compound & space group & case & method & Be–S nearest-neighbour bond length for charge +2 [angstrom] & displacement of Be from the lattice site in charge state +2 [angstrom] \\
\hline
zinc-blende cadmium sulfide & F-43m & Be$_{Cd}$ center & HSE06 & 2.10 & 0.38 \\